First-principles data

harmonic transition-state theory on RPBE//rev-vdW-DF2 gives the reaction TiCpN* → TiN* + (Cp)* on N/Ti-terminated TiN(100) a log10(kf/s⁻¹) at 200 °C of -7.8, a log10(kf/s⁻¹) at 300 °C of -4.2, a log10(kf/s⁻¹) at 400 °C of -1.6 and a lg(k_rev/s⁻¹) at 300 °C, site-normalised, unit coverages of 11.1.
scalar-relativistic CCSD(T) predicts that an isolated pair of neutral He and Li atoms (lowest electronic state found, relative to the separate atoms) (remark: not checked against measurements) has an interatomic potential energy U(r) at r = 0.05 Å of 1367.0 eV, an interatomic potential energy U(r) at r = 0.07 Å of 891.1 eV, an interatomic potential energy U(r) at r = 0.1 Å of 548.3 eV, an interatomic potential energy U(r) at r = 0.125 Å of 397.6 eV, an interatomic potential energy U(r) at r = 0.15 Å of 303.0 eV and an interatomic potential energy U(r) at r = 0.2 Å of 195.2 eV.
PBEsol predicts that brittle cleavage along a (0001) sheet of Re solutes occupying Co lattice sites in hexagonal cobalt metal (Co) [P6₃/mmc] (Re areal density 4.78 nm⁻², i.e. 1 per 4 in-plane primitive cells, uncharged cell, interlayer spacing 1.98 Å at the cut) has a largest site magnetic moment with the two halves pulled rigidly apart by 0.25 Å of 1.74 μ_B, a largest site magnetic moment with the two halves pulled rigidly apart by 0.45 Å of 1.77 μ_B, a largest site magnetic moment with the two halves pulled rigidly apart by 0.54 Å of 1.77 μ_B, a largest site magnetic moment with the two halves pulled rigidly apart by 0.65 Å of 1.78 μ_B, a largest site magnetic moment with the two halves pulled rigidly apart by 0.9 Å of 1.78 μ_B and a largest site magnetic moment with the two halves pulled rigidly apart by 1.4 Å of 1.78 μ_B.
r²SCAN + one-dimensional multiphonon theory with HSE06 coupling predicts that antisite N on the Al sublattice (NAl) in wurtzite aluminium nitride [P6₃mc] (spin-polarized, total moment 1 μB at charge state -1 and 2 μB at charge state -2) (remark: the carrier changes its orbital on the way; one vibration describes it poorly; such values missed their lab check badly, and real capture can be far faster) has a direct multiphonon-emission cross section for conduction-band electron capture at 300 K, q = -1 of 2e-19 cm².
scalar-relativistic Hartree-Fock gives an isolated pair of neutral N and Ru atoms (lowest electronic state found, relative to the separate atoms) (remark: not checked against measurements) an interatomic potential energy U(r) at r = 0.15 Å of 10111.7 eV, an interatomic potential energy U(r) at r = 0.2 Å of 5958.0 eV, an interatomic potential energy U(r) at r = 0.25 Å of 3749.3 eV, an interatomic potential energy U(r) at r = 0.3 Å of 2450.5 eV, an interatomic potential energy U(r) at r = 0.35 Å of 1663.2 eV and an interatomic potential energy U(r) at r = 0.4 Å of 1170.9 eV.
rev-vdW-DF2 gives CH₃CH₂CH₂C adsorbed on the Al-terminated θ-CuAl₂(001) surface (remark: this method missed its lab check) a formation energy referenced to gas-phase CH₄ and H₂ of 2.59 eV.
r²SCAN+rVV10 gives rutile TiO2 ((100) film strained 25% of the way to the lattice of WO2, space group Pnnm) (remark: not checked against measurements) a calculated band gap Eg of 2.26 eV.
PBEsol on HSE06 geometries gives a F dopant on an O site complexed with a H interstitial (F(O)–Hᵢ) in monoclinic zirconium oxide (charge +1, spin 1/2, on the O site with 3 Zr at a mean 2.09 Å, about C1 symmetry, nucleus: Zr with 6 O at 2.11 to 2.21 Å and 1 F at 2.23 Å, with the most spin) (remark: not checked against measurements; this charge is never the stable one) an e²qQ/h (⁹¹Zr) of -25.2 MHz.